First-principles data

the electron-attachment-induced fragmentation of vapor-phase Nb(SiH3)Cl4 into Nb(SiH3)Cl3⁻ and neutral Cl was studied in ωB97M-V//ωB97X-D3(BJ) (remark: not checked against measurements), where its thermochemical onset at 0 K equals 0.57 eV. Within ωB97M-V//ωB97X-D3(BJ), the gas-phase dissociative electron attachment e⁻ + dmbd → CH3C(CH2)CCH2 + CH3⁻ (parent molecule: 2,3-dimethyl-1,3-butadiene) (remark: not checked against measurements) is found to have a thermochemical onset at 0 K of 3.78 eV. dissociative electron capture by gaseous ZnCl(NH2) to form the ZnCl⁻ anion and neutral NH2 was studied in CCSD(T)//ωB97X-D3(BJ) (remark: not checked against measurements), where its thermochemical onset at 0 K equals 1.48 eV. Within CCSD(T)//ωB97X-D3(BJ), the gas-phase dissociative electron attachment e⁻ + SiCl2(OiPr) → SiCl(OiPr)⁻ + Cl (remark: not checked against measurements) is found to have a thermochemical onset at 0 K of 2.22 eV. the gas-phase dissociative electron attachment e⁻ + TaCl5(NMe3) → TaCl4(NMe3)⁻ + Cl was studied in PBE0-D3(BJ)//ωB97X-D3(BJ) (remark: not checked against measurements), where its thermochemical onset at 0 K equals 2.02 eV. Within r2SCAN-D4//ωB97X-D3(BJ), the gas-phase dissociative electron attachment e⁻ + WCpH2 → WCpH + H⁻ (remark: not checked against measurements; a ground state's spin is unsure) is found to have a thermochemical onset at 0 K of 2.32 eV. Within PBE0-D3(BJ)//ωB97X-D3(BJ), Cl⁺ fragment ion production via e⁻ + WSCl → WS + Cl⁺ + 2e⁻ in the gas phase (remark: not checked against measurements; a ground state's spin is unsure) is found to have a thermochemical onset at 0 K of 17.90 eV. Within PBE0-D3(BJ)//ωB97X-D3(BJ), the reaction CH2I(g) + e⁻ → CH2(g) + I⁻(g) (remark: not checked against measurements) is found to have a thermochemical onset at 0 K of -0.11 eV. Within B2GP-PLYP-D3(BJ)//ωB97X-D3(BJ), dissociative ionization of gaseous TiF(OH) by electron impact to give TiF + OH⁺ + 2 e⁻ (remark: not checked against measurements) is found to have a thermochemical onset at 0 K of 18.24 eV. Within r2SCAN-D4//ωB97X-D3(BJ), the gas-phase dissociative ionization e⁻ + CH2FCHF2 → CH2FCHF + F⁺ + 2 e⁻ (parent molecule: 1,1,2-trifluoroethane) is found to have a thermochemical onset at 0 K of 22.40 eV. Within B2GP-PLYP-D3(BJ)//ωB97X-D3(BJ), the production of SiH3⁻ plus TaCl4 by dissociative attachment of a free electron to vapor-phase Ta(SiH3)Cl4 (remark: not checked against measurements) is found to have a thermochemical onset at 0 K of 0.80 eV. the gas-phase dissociative ionization e⁻ + AlMeBr → AlMe⁺ + Br + 2 e⁻ was studied in r2SCAN-D4//ωB97X-D3(BJ) (remark: not checked against measurements), where its thermochemical onset at 0 K equals 10.85 eV.